Simulation summary

Ba3AuSn33 (R3m, #160) by r2SCAN -> density 5.30 g/cm³, cohesive energy 3.30 eV/atom, states at Fermi level 0.25 per eV per atom
(SF3)(BF4) (P63mc, #186) by r2SCAN+D3 -> density 2.06 g/cm³, energy above competing phases 15 meV/atom
Ti2TaMoC4 (P2/m, #10) by PBEsol -> density 8.56 g/cm³, energy above competing phases 62 meV/atom, states at Fermi level 0.35 per eV per atom
Tl2ZnSnTe4 (I-42m) by r2SCAN+rVV10 -> density 7.26 g/cm³, energy above competing phases -3 meV/atom, cohesive energy 2.86 eV/atom
TiTa2O7 (C2/m, #12) by r2SCAN+U -> density 6.47 g/cm³, energy above competing phases 36 meV/atom
K8SnSb4 (Fd-3m, #227) by r2SCAN -> density 2.79 g/cm³, energy above competing phases -32 meV/atom, cohesive energy 2.15 eV/atom
Na2SiC2O4F6 (P-3m1, #164) by r2SCAN+rVV10 -> density 1.81 g/cm³, cohesive energy 5.08 eV/atom
CaY2BiTe2 (Immm, #71) by r2SCAN+rVV10 -> density 6.17 g/cm³, cohesive energy 4.59 eV/atom, states at Fermi level 0.336 per eV per atom
InO(NO3) (P2/c) by r2SCAN+rVV10 -> density 4.28 g/cm³, energy above competing phases 31 meV/atom, cohesive energy 4.05 eV/atom
ScRh(BO3)2 (R-3, #148) by r2SCAN -> density 4.62 g/cm³, energy above competing phases 13 meV/atom, cohesive energy 6.39 eV/atom
Tl3AsS3 (P213, #198) by r2SCAN+rVV10 -> density 6.93 g/cm³, energy above competing phases -25 meV/atom, cohesive energy 3.16 eV/atom [experiment: Tl3AsS3 (ellisite, R3m): density = 7.1 g/cm³ (synthetic)]
CuGa3As2Se2 (P-4m2, #115) by r2SCAN -> density 5.40 g/cm³, energy above competing phases 9 meV/atom, cohesive energy 3.41 eV/atom
Zr3Te4 (R3m) by r2SCAN+rVV10 -> density 6.90 g/cm³, energy above competing phases 62 meV/atom, cohesive energy 5.01 eV/atom, states at Fermi level 0.43 per eV per atom
Cd3Zn17O20 (Pmm2) by HSE06 -> density 5.87 g/cm³, energy above competing phases 26 meV/atom
Sr15LaBi12Br4 (Im-3m, #229) by r2SCAN+rVV10 -> density 5.92 g/cm³, cohesive energy 3.44 eV/atom, states at Fermi level 0.608 per eV per atom
Co3SnGe2 (P-62m) by r2SCAN -> density 8.33 g/cm³, energy above competing phases 80 meV/atom, cohesive energy 4.19 eV/atom, states at Fermi level 0.29 per eV per atom